Simulation summary

| Formula | Case | Method | Remark | Result |
|---|---|---|---|---|
| V_Si(H)_4 complex in the near-interface region of Si₄O₅N₂ on Si(001) | z = 1.0 Å into Si, with z = 0 at interface 1 | hybrid DFT (HSE06) | one site in one model; not checked against measurements | −ΔE for the capture of 4 free H atoms, with q = 0 before and after capture 11.71 eV; E_b(4 H), free-atom reference, positive if bound, E_F at E_V(Si) 11.31 eV; binding energy of 4 H atoms with respect to free atoms, positive for bound, Fermi level at the middle of the Si band gap 11.71 eV; energy gained on binding 4 isolated hydrogen atoms, Fermi level at the CBM of Si 11.71 eV |
| amorphous-phase AlOF | ligand transfer F* + Ga(NMe2)3 → NMe2* + GaF(NMe2)2, which hands NMe2 to a top Al atom (originally bonded to 4 F and 2 O), lateral cell area of 1.39 nm² | r²SCAN+rVV10 | this method missed its lab check on barriers; a higher saddle may lie on the way; a lower path may exist; one site of one small amorphous model; the barrier may be largely the molecule's release from another site; the starting site has a lower form | intrinsic barrier from the adsorbed state 3.41 eV; transition-state energy relative to the separated reactants -0.06 eV; reverse activation energy from the adsorbed products 2.04 eV; overall activation energy with desorption included, taken as the largest climb from any state to a later one 3.49 eV |
| hydroxylated anatase TiO₂(001) with 4.7 terminal OH/nm² | reaction O-Ti(OiPr)3* → O-Ti(OH)(OiPr)2* + MeCH=CH2 (alkene elimination; following O-H* + Ti(OiPr)4 → O-Ti(OiPr)3* + iPrOH; the grafted Ti is bonded to one O and one OH of the surface), 1.28 nm² slab cell | transition-state theory on RPBE//r²SCAN+rVV10 | not checked against measurements; the forward barrier counts from a state in which a bond has already changed | log10 of the rate constant in s⁻¹ from an intermediate at 100 °C -9.6; log10 of the rate constant in s⁻¹ from an intermediate at 200 °C -4.7; log10 of the rate constant in s⁻¹ from an intermediate at 300 °C -1.6; log10 of the rate constant in s⁻¹ from an intermediate at 400 °C 0.7 |
| short-circuited Al(111)/wurtzite AlN(0001)/Al(111) capacitor | 8 cation planes thick, fcc Al strained to fit the film, abrupt single-domain model, polarized from bottom to top, with one N vacancy in the layer of cation plane 5 from the bottom, one per 58 Å², neutral cell, planes counted from the interface that the polarization points away from | r²SCAN+rVV10 | not checked against measurements; an electrode reconstructed | Fermi-level density of states of cation layer 1 0.0036 per eV per cation; Fermi-level density of states of cation layer 2 0.00035 per eV per cation; Fermi-level density of states of cation layer 3 4.1e-05 per eV per cation; Fermi-level density of states of cation layer 4 1.9e-05 per eV per cation; Fermi-level density of states of cation layer 5 7.6e-05 per eV per cation; Fermi-level density of states of cation layer 6 0.00037 per eV per cation |